First-principles data

Task: estimate the r²SCAN result for the (100) surface of Hf2Rh2Au (P4/mbm) (11.0 Å film).
Answer: E_surf 1.84 J/m²